crystal & space group & system & method & remark & result & expt. \\
\hline
tetragonal CuAgRbBr$_{4}$ & P4$_{2}$/mmc, tetragonal & +2% biaxial strain in the (100) plane & LDA & - & DOS near E$_{F}$ (about ±0.4 eV) 0.214 states/eV per atom & - \\
CdS & F-43m & on the lattice of CdSe & GW (G0W0@PBE) & - & calculated minimum direct band gap 1.351 eV & unstrained CdS (P63mc): band gap 2.42 eV (bulk) \\
L12 NiFe$_{3}$ & Pm$\bar{3}$m, cubic & - & PBE & doubtful & formation energy 0.0 eV per atom & - \\
tetragonal Zr$_{2}$GeSiO$_{8}$ & I$\bar{4}$, tetragonal & - & HSE06@PBE & - & calculated energy gap 6.0 eV & - \\
hexagonal BiInCu$_{3}$Pd & P$\bar{6}$m2, hexagonal & - & PET-MAD-S 1.6 (machine-learned potential) & - & formation energy 0.1 eV per atom & - \\
tetragonal Fe$_{2}$KAs$_{2}$ & I4/mmm, tetragonal & -1.5% uniaxial strain along [110] & MACE-MPA-0 (machine-learned potential) & - & E(ε) − E(0) 1.336 meV per atom; uniaxial stress (+ tensile, − compressive) -1.440 GPa & - \\
Ta4C5 & I4/m & - & LDA & - & DOS near E$_{F}$ (about ±0.2 eV) 0.381 states/eV per atom & - \\
orthorhombic Zn$_{3}$CaO$_{4}$ & Pmm2, orthorhombic & - & PBEsol & doubtful: it relaxed to a cell whose proportions differ from the given one's by over 8% & electron effective mass 0.24 mₑ & - \\
hexagonal Zr$_{2}$HfN$_{3}$ & P$\bar{6}$m2, hexagonal & - & RPBE & - & calculated energy gap 0.0 eV & - \\
monoclinic GeSiO$_{4}$ & Pc, monoclinic & +3% biaxial strain in the (001) plane & LDA & - & calculated minimum direct band gap 4.556 eV & - \\
B1 cesium hydride & - & - & rSCAN & - & m$_{h}$* (harmonic average over directions) 0.735 mₑ & - \\
monoclinic PbGe$_{3}$Si$_{2}$N$_{8}$ & Pm, monoclinic & -1.2% uniaxial strain along [010] & PET-MAD-S 1.6 (machine-learned potential) & - & E(ε) − E(0) 2.057 meV per atom; uniaxial stress (+ tensile, − compressive) -4.495 GPa & - \\
In4P2AsSb & P-4m2 & -0.75% biaxial strain in the (001) plane & PBEsol & - & E(ε) − E(0) 0.784 meV per atom; mean in-plane stress (negative in compression) -0.586 GPa & - \\
hexagonal MoP (molybdenum phosphide) & P$\bar{6}$m2, hexagonal & - & LDA & - & lowest ω$_{opt}$(Γ) (< 0 if imaginary) 417.3 cm-1 & - \\
Lu3In2P5 & C2/m & - & LDA & - & DOS near E$_{F}$ (about ±0.2 eV) 0.137 states/eV per atom & - \\
orthorhombic Al$_{3}$NP$_{2}$ & C222, orthorhombic & +2% uniaxial strain along [100] & PBE0 & doubtful: the step to a band edge, which was taken from another method's bands, may not hold here & calculated energy gap 1.5 eV & - \\
TiSTe & - & sheet, +1.5% uniaxial strain in its plane, at right angles to a shortest lattice vector & PBEsol & - & DOS near E$_{F}$ (about ±0.2 eV) 0.297 states/eV per atom; E(ε) − E(0) 1.114 meV per atom; uniaxial stress as force per unit width (positive for tension) 0.897 N/m & - \\
monoclinic Ge$_{3}$Si$_{3}$N$_{8}$ & Pm, monoclinic & +1.6% biaxial strain in the (010) plane & PBEsol & - & volume per atom 12 Å³ per atom & - \\
cubic GaAgPtCd & F$\bar{4}$3m, cubic & on the lattice of InPtAgGa & optB88-vdW & - & DOS near E$_{F}$ (about ±0.2 eV) 0.373 states/eV per atom; mean magnitude of the group velocity on the Fermi surface 9.033 10⁵ m/s & - \\
wurtzite BeO & P63mc & - & r2SCAN & - & calculated minimum direct band gap 8.190 eV & band gap 10.4 eV \\
orthorhombic AlGa$_{3}$P$_{4}$ & Amm2, orthorhombic & +2% biaxial strain in the (001) plane & PBE & - & distance from Al to its farthest first-shell neighbor 2.398 Å; out-of-plane strain normal to (001) -1.760 % & - \\
rhombohedral Ni$_{3}$MgCs$_{4}$F$_{12}$ & R$\bar{3}$m, rhombohedral & - & PBE+U & - & length of lattice vector a 6.160 Å; lattice parameter c 29.81 Å & - \\
trigonal Lu$_{2}$YF$_{9}$ & P$\bar{3}$m1, trigonal & - & PBEsol & - & formation energy -4.0 eV per atom & - \\
rhombohedral GaInS$_{2}$ & R3m, rhombohedral & - & LDA (VWN) & - & m$_{h}$* (harmonic average over directions) 0.250 mₑ & - \\
monoclinic MoWReO$_{9}$ & P2/m, monoclinic & - & PET-OMat-S (machine-learned potential) & without LO-TO splitting & ω$_{max}$(Γ) 903 cm-1 & - \\
cubic Cs$_{2}$WCl$_{6}$ (cesium hexachlorotungstate(IV)) & Fm$\bar{3}$m, cubic & on the lattice of Rb2WCl6 & PBEsol & - & Hill-averaged Poisson ratio 0.302; isotropic aggregate V$_{P}$ 2.734 km s⁻¹; S-wave velocity of the polycrystalline material 1.457 km s⁻¹; θ$_{D}$ from elastic constants 162.4 K & - \\
monoclinic V$_{3}$WSi$_{2}$Ge$_{2}$ & Pm, monoclinic & +3% shear strain between [010] and [100] & PBEsol & - & DOS near E$_{F}$ (about ±0.2 eV) 0.653 states/eV per atom; E(ε) − E(0) 0.239 meV per atom; shearing stress (τ) 0.190 GPa & - \\
Ge3Si & P3m1 & - & r2SCAN & without LO-TO splitting & ω$_{max}$(Γ) 405 cm-1 & - \\
orthorhombic Si$_{2}$GeO$_{6}$ & C222, orthorhombic & -2% biaxial strain in the (010) plane & LDA & - & E(ε) − E(0) 6.325 meV per atom; mean in-plane stress (negative in compression) -3.334 GPa & - \\
monoclinic MoNbTa$_{2}$C$_{4}$ & Cm, monoclinic & +1.6% biaxial strain in the (001) plane & PBE & - & distance from C to its farthest first-shell neighbor 2.308 Å; out-of-plane strain normal to (001) -0.881 % & - \\
Ba2RuSnO6 & P4/mmm & -1% uniaxial strain along [100] & PBE & - & volume per atom 14 Å³ per atom & - \\
monoclinic Sn$_{2}$Ge$_{3}$SiN$_{8}$ & Pm, monoclinic & -1% biaxial strain in the (001) plane & PBE & doubtful & m$_{h}$* (harmonic average over directions) 1.539 mₑ & - \\